{"compound": "ZrO₂(-111) (monoclinic, hydroxylated, bridging OH at 4.5 nm⁻²)", "system": "surface Zr atom (bonded to 6 O, and to N of the adsorbate; 1.5 Å below the adsorbate-free surface's top heavy atom) beside the adsorbed product of the step O-Hf(NMe2)3* + H2O → O-Hf(NMe2)2(OH)* + HNMe2 (earlier: Hf(NMe2)4 binds at O-H and loses NMe2 as HNMe2), areal coverage of 0.75 per square nanometer", "method": "PBEsol ΔSCF on r2SCAN+rVV10 geometries", "remark": "its lab check passed, but had no case like this; its calibration, in a metal, may not carry over; the product may have lower forms; less sure for a transition metal in a compound", "BE(Zr 3d5/2) relative to E_vac of the surface prior to adsorption (single-line experimental calibration) [eV]": 185.70}